DFT results

According to TASK, Sn on In's site with added H near the interface of amorphous HfO2 on amorphous In2O3 (3.0 Å into the amorphous In2O3 from interface 1) (remark: one site in one model; shallow levels aren't counted; includes a wider rearrangement of the stack) has a lowest-formation-energy charge state with the Fermi level at the valence band edge of amorphous In2O3 of 4 e and a most stable charge state when EF lies at the CBM of a-In2O3 of 2 e.